First-principles data

Calculations on Pb2HfTiO6 (Fm-3m) (+1% biaxial strain in the (001) plane) with DFT (r2SCAN) yield a volumetric mass density of 9.249 g/cm³, a nearest-neighbor distance averaged over all atoms of 2.154 Å, a shortest center-to-vertex distance in the Ti coordination polyhedron of 1.946 Å, a d_max from Ti to its first coordination shell of 1.987 Å and a perpendicular strain ε_⊥ along the (001) normal of -0.664 %.
Calculations on CaPbSn2Se6 (P4/mmm, no. 123) with DFT (PBEsol) yield a volumetric mass density of 5.603 g/cm³, a nearest-neighbor distance averaged over all atoms of 2.816 Å, a unit-cell parameter a of 5.166 Å, a lattice constant c of 10.64 Å and a ⟨d_NN⟩ (Ca site, 20-fold coordination) of 4.171 Å.
Calculations on As2FeAlSe6 (R3m, no. 160) with DFT (PBEsol) yield a volumetric mass density of 4.732 g/cm³, a nearest-neighbor distance averaged over all atoms of 2.414 Å, a unit-cell parameter a of 6.843 Å, a lattice constant c of 18.34 Å and an average first-shell bond length around the Se site of 2.469 Å.
With DFT (PBE), we obtain for Ni2PdSn (Fm-3m) a volumetric mass density of 10.00 g/cm³, a nearest-neighbor distance averaged over all atoms of 2.643 Å, a unit-cell parameter a of 6.104 Å and a ⟨d_NN⟩ (Pd site, 8-fold coordination) of 2.643 Å.